Within DFT (r2SCAN), K2CdCl2Br2 in I4/mmm, tetragonal (remark: doubtful) is found to have a hole effective mass (harmonic mean over directions) of 1.714 m₀.